We ran r2SCAN+rVV10//rev-vdW-DF2 on atomic O adsorbed on N-terminated ε-TaN(10-11) (remark: the same calculation in rev-vdW-DF2 missed its lab check) and found that its formation energy referenced to gas-phase H2O and H2 is -2.42 eV.
We ran optB88-vdW//rev-vdW-DF2 on the reaction 11 AlH3(N(CH3)3)(g) + RuF5(g) → RuAl6(s) + 5 AlF(g) + 11 N(CH3)3(g) + 33/2 H2(g) (remark: this method missed its lab check, putting depositions too far uphill) and found that its ΔE_rxn (electronic) is -4.64 eV, its reaction free energy at 200 °C with each gas at 1 bar is -17.68 eV, its reaction free energy at 300 °C with each gas at 1 bar is -20.21 eV and its reaction free energy at 400 °C with each gas at 1 bar is -22.75 eV.
When an In atom (bonded to 5 O; 3.55 Å from the defect) at an O vacancy holding one H (charge -1; as H on metal; the missing O was bonded to 2 In, 1 Ga and 1 Zn; nearest metals In at 2.1 Å, Ga at 2.1 Å, Zn at 2.2 Å, In at 2.3 Å and Zn at 3.3 Å) in amorphous InGaZnO4 is calculated with LAK on r2SCAN geometries (remark: such values missed their lab check, which had only other elements; a learned potential made the glass; it may ionize in a larger cell; metals trap two of the electrons, and in HSE06 such forms are almost never as stable as charge +1; the sign means little, as η is near 1), the ¹¹⁵In quadrupolar coupling constant C_Q is 211 MHz.
We ran a collision-limit estimate on ωB97M(2)//PBE0-D3(BJ) with Lindemann falloff on the gas-phase reaction Al(hfac)(CH3)2 → Al(hfac)(CH3) + CH3 (hfac: hexafluoroacetylacetonate) (remark: not checked against measurements) and found that its decadic logarithm of the maximum rate coefficient in s⁻¹ at 300 °C in 100 Pa of N2 is -5.8.
When one triplet O2 molecule in densified a-SiO2 (permeation bottleneck of one glass cell, within a ring comprising 8 silicon and 8 oxygen atoms, nearest atom of the undisturbed matrix 1.65 Å from the centre, shortest contact 2.43 Å, O to O) is calculated with transition-state theory on r2SCAN+rVV10 (remark: not checked against measurements; the glass is a bond-switching model; the search can miss sites where the gas takes an electron or reacts; uncertain by an order of magnitude or more; a real film may be far more permeable), the log10 P at 25 °C for that cell (dilute-gas permeability P in mol/(m·s·Pa)) is -37.8, the log10 P at 200 °C for that cell (dilute-gas permeability P in mol/(m·s·Pa)) is -29.6, the log10 P at 400 °C for that cell (dilute-gas permeability P in mol/(m·s·Pa)) is -25.3 and the log10 P at 900 °C for that cell (dilute-gas permeability P in mol/(m·s·Pa)) is -20.9.
We ran rev-vdW-DF2 on CCCHCCC adsorbed on Mo(321) and found that its shortest interfacial C–Mo bond, adsorbate C to surface Mo is 2.00 Å, its d_max(C-C) within the adsorbate is 1.44 Å and its C–H bond distance in the adsorbate is 1.10 Å.
When Si3Ge (space group P-4m2) with 4.17% of the Si atoms replaced by As (1.5×10²¹ cm⁻³) (ordered alloy, periodic array of neutral dopants, site beside 2 Si and 2 Ge, at the undoped r2SCAN lattice, site symmetry mm2, no spin-orbit coupling) is calculated with TASK on r2SCAN geometries (remark: not checked against measurements; another form is close in energy, and other methods may prefer it), the energy of the conduction valley at 0.33 of the way from Γ to Z relative to the band edge (undoped host) is 0.254 eV and the change on doping in the energy of the conduction valley at 0.33 of the way from Γ to Z relative to the band edge is -0.042 eV.
When the band of the Si-H stretch of SiH bonded to three Si (2 modes per cell) at the reacting site before the step H* + H* → H2(g) (at the two atoms of one dimer (Si-H and Si-H)) on otherwise pristine 2×1-reconstructed silicon (001) surface (2.4 nm² surface cell) is calculated with DFT-PBEsol (remark: not checked against measurements; rough, from few k-points), the infrared band strength per cell, summed over the two in-plane axes is 34 km/mol.